First-principles data

| Crystal | Space group | Method | O-site bond length averaged over the 2 nearest neighbours [angstrom] |
|---|---|---|---|
| CuBOSe | Cc | DFT-PBEsol | 1.402 |